First-principles data

white tin (Sn), +2.4% uniaxial strain along [001]
functional: PET-OMat-S (machine-learned potential)
energy relative to the unstrained cell: 3.955 meV/atom
uniaxial stress, positive in tension: 1.746 GPa

Ti6CoS2 (space group P-62m), +1.8% shear strain between [0001] and [1-100]
functional: SevenNet-l3i5 (machine-learned potential)
energy relative to the unstrained cell: 0.862 meV/atom
shear stress: 1.071 GPa